DFT results

Task: estimate the r2SCAN+rVV10 result for the ZnNi2Sc2(010) surface [Immm] (5.1 Å film).
Answer: workfunction 3.95 eV

Task: estimate the PBEsol result for a neutral Sc-site vacancy (site 1 of 7) in ordered Sc7Hf0.5Ti0.5 [Amm2] (32-atom cell).
Answer: density of states within about 0.4 eV of the Fermi energy 1.603 states/eV per atom

Task: estimate the r²SCAN result for Ni7Ca3Si2 [R-3m].
Answer: formation energy from the elements -0.38 eV per atom

Task: estimate the BLYP result for a neutral Sb-site vacancy (next to 2 Al, 2 Ga and 4 Sb) in AlGa3N2Sb2 [P1] (32-atom cell, from the pure elements) (remark: doubtful: it includes the strain energy of another functional's geometry).
Answer: ΔE_f -0.28 eV